First-principles data

We ran ωB97M-V//ωB97X-D3(BJ) on the gas-phase dissociative electron attachment e⁻ + AsFBr2 → AsFBr + Br⁻ (remark: not checked against measurements) and found that its 0 K thermochemical limit for the reaction is -0.63 eV. We ran ωB97M-V//ωB97X-D3(BJ) on the gas-phase dissociative electron attachment e⁻ + TiCl4(PMe3) → TiCl3(PMe3) + Cl⁻ (remark: not checked against measurements) and found that its 0 K thermochemical limit for the reaction is -0.57 eV.